DFT results

DFT-PBEsol gives a Pt-for-Co substitution in fluorite-type cobalt disilicide (substituted fraction x = 1/8) (remark: doubtful: it includes the strain energy of another functional's geometry) a substitution energy E_sub of 0.2 eV.

DFT (LDA) gives a Sb-for-Sn substitution in 2H-tin disulfide in #164 (-2.4% (0001) epitaxial strain, dopant fraction 1/9) (remark: doubtful: it includes the strain energy of another functional's geometry) a substitution energy E_sub of 1.1 eV.

DFT-PBE predicts that a Pb-for-Zr substitution in ZrNbC2 in #123 (substituted fraction x = 1/8) has a substitution energy E_sub of 8.1 eV.

PET-OMat-S+D3(BJ) (machine-learned potential) gives As substituting for S in Hf2SSe3 in P3m1 (1 in 4) a substitution energy E_sub of 2.6 eV.

r2SCAN+SOC predicts that In substituting for Cd in CdZn3Se4 in P-43m (1 in 4) (remark: doubtful: it includes the strain energy of another functional's geometry) has a substitution energy E_sub of 1.4 eV.

SCAN predicts that a Zn-for-Al substitution in MgInAlO4 in #74 (substituted fraction x = 1/4) (remark: doubtful: it includes the strain energy of another functional's geometry) has a substitution energy E_sub of 6.0 eV.

WC gives Zr substituting for In in ScInN2 in R-3m (under +1.6% of biaxial strain in the (0001) plane ({111} on the underlying cubic axes), 1 in 7) (remark: doubtful: it includes the strain energy of another functional's geometry) a substitution energy E_sub of -3.6 eV.

rev-vdW-DF2 gives a N-for-O substitution (next to 4 Sn) in ordered Sn0.5Ge0.5O in #129 (substituted fraction x = 1/16) (remark: doubtful) a substitution energy E_sub of 4.0 eV.

DFT (LDA) predicts that As substituting for S (site 1 of 6) in Cd5HgS6 in P3m1 (1 in 18) (remark: doubtful: it includes the strain energy of another functional's geometry) has a substitution energy E_sub of 2.4 eV.

DFT-PBEsol gives a Zr-for-Ti substitution in La2TiBiO6 in #146 (substituted fraction x = 1/4) a substitution energy E_sub of -0.8 eV.

PET-MAD-S 1.6+D3(BJ) (machine-learned potential) gives P substituting for Se (next to 2 Pt and 1 Sn) in SnPtS2Se2 in Pm (1 in 8) a substitution energy E_sub of 1.0 eV.

DFT-PBEsol predicts that a Ga-for-Si substitution (next to 1 Si) in Ba5Si3 in #130 (substituted fraction x = 1/12) has a substitution energy E_sub of 0.3 eV.

TPSS predicts that a F-for-O substitution in SnOS in #198 (substituted fraction x = 1/16) (remark: doubtful: it includes the strain energy of another functional's geometry) has a substitution energy E_sub of -0.8 eV.

WC gives a P-for-Sb substitution (site 2 of 2) in Ga3AsSb2 in #156 (substituted fraction x = 1/8) (remark: doubtful: it includes the strain energy of another functional's geometry) a substitution energy E_sub of -0.4 eV.

MACE-MPA-0 (machine-learned potential) gives a Sc-for-Ca substitution in CaPbS2 in #166 (substituted fraction x = 1/7) a substitution energy E_sub of 0.6 eV.

SCAN gives a Zn-for-Al substitution (site 3 of 3) in ordered Ba0.5Sr0.5Al4 in #12 (substituted fraction x = 1/24) (remark: doubtful: it includes the strain energy of another functional's geometry) a substitution energy E_sub of -0.2 eV.

DFT-PBE gives a Se-for-P substitution (site 2 of 2) in Na3BP2 in #14 (substituted fraction x = 1/8) a substitution energy E_sub of 0.5 eV.

DFT-PBE gives a F-for-O substitution (next to 2 Zr) in NbZrO4 in #115 (substituted fraction x = 1/16) a substitution energy E_sub of 0.9 eV.

DFT-PBEsol gives a N-for-O substitution (next to 2 V and 1 W) in WVO4 in #65 (substituted fraction x = 1/16) (remark: not the ground state) a substitution energy E_sub of 2.7 eV.

AM05 predicts that a Ga-for-Si substitution in cobalt orthosilicate in #141 (substituted fraction x = 1/4) (remark: doubtful: it includes the strain energy of another functional's geometry) has a substitution energy E_sub of 2.6 eV.

DFT-PBEsol predicts that an As-for-O substitution (next to 6 Mg) in Mg6CdZnO8 in #123 (substituted fraction x = 1/16) has a substitution energy E_sub of 7.8 eV.

PW91 predicts that an In-for-W substitution (site 2 of 2) in tungsten mononitride in #194 (substituted fraction x = 1/16) (remark: doubtful: it includes the strain energy of another functional's geometry) has a substitution energy E_sub of 2.3 eV.

DFT-r2SCAN predicts that a Cl-for-C substitution in TiTaC2 in #166 (substituted fraction x = 1/14) has a substitution energy E_sub of 2.0 eV.

DFT-PBE gives a Si-for-Al substitution in C11b Cr2Al (substituted fraction x = 1/9) a substitution energy E_sub of -0.4 eV.